LDA predicts that TiPtS2Se2 (space group P-3m1) has a calculated band gap of 0.00 eV.
HSE06+D3 predicts that orthorhombic CTe2 (space group Pbcn, No. 60) has a calculated band gap of 1.58 eV.
MGGAC predicts that ZrV2N (space group Cmmm) (at 5 GPa) has a calculated band gap of 0.00 eV.
r2SCAN gives rhombohedral CsF6I (space group R-3m, No. 166) (remark: doubtful: two programs disagree under PBEsol) a calculated band gap of 4.31 eV.
OFR2 gives monoclinic BiN6Nb2 (space group C2/m, No. 12) (on the lattice of Nb2BiO6) a calculated band gap of 0.00 eV.
HSE06 gives cubic CrFe3 (space group Pm-3n, No. 223) (remark: doubtful) a calculated band gap of 0.00 eV.
rVV10 gives orthorhombic CH4N2Se (space group P2_12_12, No. 18) a calculated band gap of 2.49 eV.
HSE06 gives tetragonal ordered Sn0.75Ge0.25 (space group I-42d, No. 122) (on the lattice of InSn3) a calculated band gap of 0.00 eV.